Pt2RhCo4Ni in P4/mmm; LDA (VWN); net magnetic moment μ 1.11 Bohr magnetons per atom